DFT results

Ga1 In1 P2(11-20) surface (#166), 8.0 Å film by WC => electron affinity χ 3.92 eV
Mn3CuO4 (Fmmm) by r2SCAN meta-GGA => total magnetic moment per atom 1.32 μB/atom
cubic CdO2 (Pa-3), N substituting for O, 1 in 16 by r2SCAN meta-GGA => unit-cell parameter a 5.333 Å, average distance from the dopant site to its nearest neighbor 1.392 Å, relative variation of the volume per atom 0.084 %
Ge1 Se4 Sn1, two-dimensional structure by r2SCAN meta-GGA => unit-cell parameter a 6.435 Å, cell length b 7.464 Å, thickness between the outermost atoms 3.105 Å